Computed values

revTPSS gives ordered Zr2Se0.5S0.5 (P-6m2, #187) a ΔHf of -1.04 eV/atom.

WC predicts that NaAlSiO4 (I-4, #82) has a ΔHf of -2.73 eV/atom. Experiment gives NaAlSiO4 (nepheline, P63) a formation enthalpy of -2092.8 kJ/mol, or -3.0986 eV/atom (298 K).